Simulation summary

Crystal; Space group; System; Theory; Remark; Result; lab value
Mg3SSeTe; Imm2; (100) surface, 6.4 Å film; PBEsol; -; E_vac − E_CBM 3.34 eV; -
Co3O4; Fd-3m; -; PBEsol; doubtful: a missing or small moment may come from starting with too little spin, or none; "theoretical largest eigenvalue gap in the neighborhood of the Fermi level 0.223 eV; theoretical electronic gap between occupied and empty levels 0.000 eV"; -
θ-Al2O3; C2/m; (100) surface, 11.6 Å film; r²SCAN; -; E_vac − E_CBM 1.94 eV; Al2O3 (amorphous): electron affinity = 3 eV
rock-salt InSe(110); -; film thickness 8.4 Å; PBE; -; theoretical bandgap energy 0.00 eV; bulk InSe (phase not stated): band gap = 1.32 eV (0 K)
Hf2ZrSe6; C2/m; nanosheet, layer count 1; PBE+D3(BJ); -; VBM depth below vacuum 5.48 eV; -
RbKNb2O6; Amm2; -; PBE0@PBE; -; "theoretical largest eigenvalue gap in the neighborhood of the Fermi level 4.128 eV; theoretical electronic gap between occupied and empty levels 4.128 eV"; -
beta-Ge3N4; P63/m; neutral Ge vacancy, 28-atom cell, Ge-rich; PBEsol; -; energy of formation 9.42 eV; -
Hf3TiC4; R-3m; neutral hafnium vacancy (site 2 of 2), pure-element reservoirs, 32-atom supercell; PBE; -; energy of formation 9.43 eV; -
hexagonal FeGe(10-10); P6/mmm; film thickness 15.6 Å; LDA; doubtful: it includes the strain energy of another functional's geometry; γ_surf 1.76 J m⁻²; -
ZrNb5CN5; P3m1; oxygen-on-nitrogen substitution (site 5 of 5), doped with 20% oxygen; MS2; -; N(E) within ~0.4 eV of EF 0.270 states/eV per atom; -
NbO2; I41/a; neutral oxygen vacancy (site 1 of 2), O-rich limit, 24-atom supercell; MACE-MPA-0 (machine-learned potential); -; energy of formation 5.17 eV; -
zinc-blende GaP; -; selenium-on-phosphorus substitution, 1-in-16 replacement; PBEsol; -; "unit-cell edge length a 5.462 Å; average bond length at the dopant site (4 nearest neighbors) 2.522 Å; relative change in mean atomic volume 1.125 %"; -